Hf4ZnAlC2 [#187]
functional: DFT-r2SCAN
DOS(EF): 0.41 per eV per atom